Calculated properties

1. trigonal Ru2RhAl3 (10-10) (P-3m1, #164), film thickness 10.9 Å: HSE (remark: doubtful: it includes the strain energy of another functional's geometry) surface energy σ 2.9 J m⁻²
2. tetragonal sodium tetrahydroborate (001) (P42/nmc, #137), film thickness 11.6 Å: HSE calculated direct gap Eg,dir 7.028 eV